Simulation summary

Compound & Space group & Case & Method & Remark & Result \\
\hline
Mg5ScPd3Zn3 & Imm2 & - & HISS & - & mean atomic volume 17.0 A^3/atom \\
Ge$_2$Ga$_2$Se$_5$ & No. 160 & - & TASK & - & electronic density of states near the Fermi level (within about 0.2 eV) 0.145 states/eV per atom \\
CdNS$_3$ & No. 148 & - & optB88-vdW & - & electronic density of states near the Fermi level (within about 0.4 eV) 0.172 states/eV per atom \\
HfZr$_2$SiO$_8$ & No. 121 & P = 5 GPa & r2SCAN meta-GGA & - & lowest Γ-point phonon frequency excluding acoustic modes (imaginary reported as negative) 134.6 cm^-1; orientationally averaged electronic relative permittivity ε$_r$,∞ 4.519; orientationally averaged refractive index in the long-wavelength limit 2.126; double refraction (n$_e$ − n$_o$) -0.073 \\
Cs2BrClF2 & I4mm & - & HSE06 hybrid DFT & - & computed energy band gap 4.40 eV \\
Mg9InGa2 & P4/mmm & - & r2SCAN meta-GGA & - & unit-cell parameter a 4.344 angstrom; unit cell dimension c 13.15 angstrom; mass per unit volume 3.167 g/cm3; average nearest-neighbor distance 3.045 angstrom \\
Bi$_4$P$_2$S$_3$ & No. 164 & - & TM & doubtful & reciprocal of the direction-averaged inverse hole effective mass 0.303 mₑ \\
Pb$_2$Fe$_2$OS$_2$F$_2$ & No. 139 & - & HSE06 hybrid DFT & doubtful & computed energy band gap 1.61 eV \\